## La2CuO4 (Cmce), F substituting for O (6-fold site), 1 in 16
PBEsol results
ΔE_sub: -0.5 eV

## tetragonal Ca8BiSb5 (I-4, no. 82), tin incorporated on the antimony sublattice (site 1 of 2), 1 in 10
PBEsol results
ΔE_sub: 1.1 eV

## trigonal Sn3As2Se6 (P-3, no. 147), lead incorporated on the tin sublattice (6-fold site), 1 in 9
MS-PBEl results
remark: doubtful: it includes the strain energy of another functional's geometry
ΔE_sub: -0.4 eV

## BaCu2O2 (I41/amd), Sr substituting for Ba, 1 in 6
PET-OMat-S (machine-learned potential) results
ΔE_sub: -0.2 eV

## trigonal Cd4Zn4S5Te3 (P3m1, no. 156), chlorine incorporated on the sulfur sublattice (site 5 of 5), 1 in 15
r2SCAN results
ΔE_sub: 0.7 eV

## cubic Au7Zn (Fm-3m, no. 225), silver incorporated on the zinc sublattice, 1 in 4
PBEsol results
ΔE_sub: 0.4 eV

## wurtz-stannite Ag2CdGeS4, lead incorporated on the germanium sublattice, 1 in 4
HSE06 results
ΔE_sub: 1.2 eV

## trigonal Ga3Se2S (P3m1, no. 156), bismuth incorporated on the sulfur sublattice (site 2 of 2), 1 in 6
r2SCAN+D3(BJ) results
ΔE_sub: 2.7 eV

## tetragonal Rb2KTeH (P4/mmm, no. 123), arsenic incorporated on the tellurium sublattice, 1 in 8
optB86b-vdW results
remark: doubtful: it includes the strain energy of another functional's geometry
ΔE_sub: 2.8 eV

## orthorhombic Ag5Cu3 (Pmm2, no. 25), indium incorporated on the silver sublattice (next to 7 Ag and 6 Cu), 1 in 20
SG4 results
remark: doubtful: it includes the strain energy of another functional's geometry
ΔE_sub: -0.3 eV

## monoclinic Ti3Zn2Ga (C2/m, no. 12), aluminum incorporated on the gallium sublattice, 1 in 6
BEEF-vdW results
remark: doubtful: it includes the strain energy of another functional's geometry
ΔE_sub: 0.2 eV

## tetragonal NbMnPd2 (P4/mmm, no. 123), vanadium incorporated on the niobium sublattice, 1 in 8
PET-OMat-S (machine-learned potential) results
ΔE_sub: 0.2 eV

## cubic Fr2AgBiI6 (Fm-3m, no. 225), germanium incorporated on the bismuth sublattice, 1 in 4
r2SCAN results
remark: doubtful
ΔE_sub: 1.2 eV

## tetradymite-type Bi2Te2Se (R-3m, no. 166), bromine incorporated on the tellurium sublattice, 1 in 14
r2SCAN+D3(BJ)-ATM results
ΔE_sub: -0.2 eV

## InNbO4 (P2/c), Pb substituting for Nb, 1 in 4
HSE06 results
remark: doubtful: it includes the strain energy of another functional's geometry
ΔE_sub: 10.2 eV

## tetragonal Pd7GaAs2Te2 (I4/mmm, no. 139), iodine incorporated on the tellurium sublattice, 1 in 4
PET-OMat-S (machine-learned potential) results
ΔE_sub: 0.4 eV

## monoclinic RbAuZnS2 (C2/m, no. 12), selenium incorporated on the sulfur sublattice, 1 in 12
PBEsol results
ΔE_sub: 0.2 eV

## Hg7Se2Te5 (P1), V substituting for Hg (site 5 of 7), 1 in 14
r2SCAN+D3(BJ)-ATM results
ΔE_sub: -0.4 eV

## hexagonal Ag2In (P-6m2, no. 187), tin incorporated on the indium sublattice (site 1 of 3), 1 in 16
OFR2 results
remark: doubtful: it includes the strain energy of another functional's geometry
ΔE_sub: 0.4 eV

## monoclinic Mg2HfZrN4 (P2/m, no. 10), bismuth incorporated on the zirconium sublattice, 1 in 4
LDA results
remark: doubtful: it includes the strain energy of another functional's geometry
ΔE_sub: 7.6 eV

## CsCl-type FeAl, iridium incorporated on the aluminum sublattice, 1 in 16
SevenNet-l3i5 (machine-learned potential) results
ΔE_sub: 1.1 eV

## RhTeBr, S substituting for Br in a sheet, 1 in 12
HSE06 results
ΔE_sub: 1.2 eV

## tetragonal Pt2CuAl2 (P4/mbm, no. 127), iron incorporated on the platinum sublattice, 1 in 12
r2SCAN results
ΔE_sub: 2.5 eV

## trigonal Hf3Sn2S2Se8 (P-3m1, no. 164), gallium incorporated on the tin sublattice, 1 in 6
PBEsol results
remark: doubtful: it includes the strain energy of another functional's geometry
ΔE_sub: 0.3 eV